Pb on C's site in 3C-SiC (space group F-43m) (neutral, 1e20 defects/cm³, 300 K, relaxation-time approximation) was studied in PBEsol (partly with r2SCAN force constants) + T-matrix and Boltzmann transport (remark: the same calculation in r2SCAN missed its lab check), where its 50% accumulation frequency of the lattice thermal conductivity equals 5.8 THz and its phonon mean free path at 50% cumulative thermal conductivity equals 110 nm.